Simulation summary

Formula  System  Functional  Remark  Result
distorted cubic TaN(100) without adsorbates  surface Ta atom (bonded to 5 N, and to F of the adsorbate; 0.5 Å below the adsorbate-free surface's top heavy atom; one of 2 alike) beside reacted CF4 (split into CF2 (on Ta) and 2 × F (on Ta)), θ = 0.65 nm⁻²  r2SCAN on r2SCAN+rVV10 geometries  the thin slab distorts; the surface is metastable, as it has a lower form; other products may be lower  net Bader charge of the tantalum atom in the ground state 2.17 e; QTAIM charge of Ta in the presence of the core hole, including the hole's charge 1.69 e; initial-state ΔBE(Ta 4f7/2) range across like atoms (max − min) 0.07 eV
rutile TiO2  (100) film at -2% biaxial strain, space group Pnnm  GGA-PBEsol  not checked against measurements  strain energy relative to the unstrained cell 24.2 meV per formula unit; avg. in-plane stress (tensile +, compressive −) -6.3 GPa